DFT results

Q: What does PBEsol give for ordered Cs2CaCl2I0.5Br1.5 (space group Amm2)?
A: The electron effective mass is 0.36 electron masses.

Q: What does r2SCAN+rVV10 give for La_Y in yttrium scandate (space group Pnma) (site fraction 1/8) (remark: doubtful: it includes the strain energy of another functional's geometry)?
A: The substitution energy is 0.38 eV.

Task: estimate the LDA result for CuRh2Hf (space group P4/mmm).
Answer: density of states within about 0.4 eV of the Fermi level 0.856 states/eV per atom

Task: estimate the r2SCAN+SOC result for the (110) face of PtRh4Ti5 (space group P4/mmm) (6.1 Å thick film) (remark: doubtful: it includes the strain energy of another functional's geometry).
Answer: surface energy 2.05 J/m²

Q: What does HSE06 give for Nb3K2RbO9 (space group P3m1)?
A: The energy of mixing from KNbO3 and RbNbO3 in the R3m structure is 2.369 meV/atom.

Q: What does GAM give for Zr5Si4 (space group P63/mcm)?
A: The density of states within about 0.4 eV of the Fermi level is 0.517 states/eV per atom.

Task: estimate the r2SCAN result for MgCd2SSe2 (space group Immm).
Answer: formation energy -0.93 eV per atom

Q: What does optPBE-vdW give for PdBaSeS (space group P21/m) (remark: doubtful: the gap is so narrow that the bands may be inverted)?
A: The electron effective mass is 0.67 electron masses.

Q: What does HISS give for V_Co[0] in CuCoMgO4 (space group Imma) (28-atom simulation cell)?
A: The calculated widest gap near the Fermi level is 0.667 eV, the calculated gap between filled and empty levels is 0.667 eV, the net spin moment of the cell is 11 μB and the largest spin moment on one atom is 1.143 μB.

Q: What does PBEsol give for the (11-20) surface of VCo2NiSi5 (space group P3m1) (3.8 Å film)?
A: The density of states within about 0.2 eV of the Fermi level is 0.661 states/eV per atom.

Task: estimate the M05 result for V_Ga[0] (site 3 of 4) in ordered In0.2Ga0.8N (space group Cm) (30-atom simulation cell).
Answer: calculated gap between filled and empty levels 1.411 eV, net spin moment of the cell 3 μB and largest spin moment on one atom 0.602 μB

Task: estimate the PBEsol result for Sr_La in Pt2LaB (space group P3212) (site fraction 1/9).
Answer: density of states within about 0.4 eV of the Fermi level 0.314 states/eV per atom

Task: estimate the r2SCAN result for Ge_In in ordered In0.25Ga0.25Al0.5Sb (space group P-42m) (site fraction 1/6).
Answer: density of states within about 0.4 eV of the Fermi level 0.395 states/eV per atom

Task: estimate the LDA result for O_N (site 4 of 5) in Hf8CN5 (space group P1) (site fraction 1/10) (remark: doubtful: it includes the strain energy of another functional's geometry).
Answer: substitution energy -1.19 eV

Q: What does HSE06 give for a thin (11-20)-oriented layer of LuFrSe2 (~8 Å thick, indexed on the ordered crystal's axes, outermost Fr replaced by Rb)?
A: The calculated band gap is 2.80 eV.

Task: estimate the TASK result for Mn2Al5Cd7 (space group C2).
Answer: density of states within about 0.4 eV of the Fermi level 0.372 states/eV per atom, spin polarisation near the Fermi level -15.46 % and largest spin moment on one atom 3.782 μB